DFT results

SbGa4PAs4 (No. 8)
functional: rSCAN
directionally averaged hole effective mass (harmonic mean): 0.549 m0

Al2CoNb (No. 123)
functional: PBEsol
density of states within about 0.2 eV of the Fermi energy: 0.779 states/eV per atom
avg. Fermi velocity vF: 3.465 10⁵ m/s

MoW6Ta (No. 10), +2% biaxial strain in the (001) plane, other dimensions held
functional: PBE
density of states within about 0.2 eV of the Fermi energy: 0.425 states/eV per atom
E(ε) − E(0): 25.03 meV/atom
average in-plane stress (tensile positive): 11.82 GPa

NiLa2SiO6 (No. 123)
functional: MACE-MPA-0 (machine-learned potential)
remark: not the ground state; without LO-TO splitting
highest Γ-point phonon frequency: 807 1/cm